Ti3VAl2C2 (P3m1) by r²SCAN → unit cell dimension a 3.008 Å, length of lattice vector c 13.58 Å, theoretical density 4.251 g/cm³, average nearest-neighbor distance 2.261 Å, shortest center-to-vertex distance in the Al coordination polyhedron 2.753 Å, maximum distance from Al to its first-shell neighbors 3.008 Å